DFT results

1. Mn2Co3In [P-3m1]: SOGGA theoretical band gap 0.0 eV
2. chalcopyrite ZnGeAs2 [I-42d]: PBEsol0 theoretical band gap 1.5 eV; vs experiment: band gap = 1.15 eV (chalcopyrite, at Γ)
3. Pb2Pd3O5 [Cmmm], at 15 GPa: HSE06 theoretical band gap 0.0 eV
4. Mo8Pd [I4/mmm]: LDA theoretical band gap 0.0 eV
5. BiVCl6 [R-3], uniaxial strain ε = +2% along [0001]: HSE06 (remark: doubtful) theoretical band gap 2.6 eV
6. Ta2As2SO [P-1]: r2SCAN theoretical band gap 0.0 eV
7. Ag2ScAlO4 [P2/m]: revM11 theoretical band gap 8.9 eV
8. Sn2HgZn2Te5 [R3m]: HSE12 theoretical band gap 0.4 eV